Ta$_{12}$O$_{29}$(001) (No. 12) (2 O termination above O, 2 O and 3 Ta) was studied in r2SCAN meta-GGA, where its outward relaxation of surface O atoms relative to the slab center equals -0.12 angstrom.

Within r2SCAN meta-GGA, rock-salt scandium monoselenide(111) (No. 225) (half a layer of Se termination above Sc) is found to have an outward relaxation of surface Se atoms relative to the slab center of -0.04 angstrom.

Within r2SCAN meta-GGA, HfAg(001) (No. 129) (Ag termination above Hf) is found to have an outward relaxation of surface Ag atoms relative to the slab center of 0.07 angstrom.

Within r2SCAN meta-GGA, a (210)-oriented surface of calcium nitride fluoride (Ca$_2$NF) (No. 227) (Ca termination above Ca$_2$N$_2$F$_2$) is found to have an outward relaxation of surface Ca atoms relative to the slab center of -0.06 angstrom.

Within r2SCAN meta-GGA, the (11-1) surface of CuZn2(AsO4)2 (P-1) (ending in O over O and ZnO) is found to have an outward relaxation of surface O atoms relative to the slab center of 0.04 angstrom.

Within r2SCAN meta-GGA, the (010) surface of Ca2PtRhO6 (C2/m) (ending in Ca2PtRhO6 over Ca2PtRhO6) is found to have an outward relaxation of surface Ca atoms relative to the slab center of 0.03 angstrom, an outward relaxation of surface Pt atoms relative to the slab center of 0.22 angstrom and an outward relaxation of surface Rh atoms relative to the slab center of -0.15 angstrom.

The (0001) surface of Cs3Cr2Cl9 (P63/mmc) (ending in Cs over 3 Cl) was studied in r2SCAN+U+rVV10, where its outward relaxation of surface Cs atoms relative to the slab center equals -0.10 angstrom.

L21 ScPd$_2$In(110) (ScPd$_2$In termination above ScPd$_2$In) was studied in r2SCAN meta-GGA, where its outward relaxation of surface Sc atoms relative to the slab center equals -0.06 angstrom, its outward relaxation of surface Pd atoms relative to the slab center equals -0.15 angstrom and its outward relaxation of surface In atoms relative to the slab center equals 0.13 angstrom.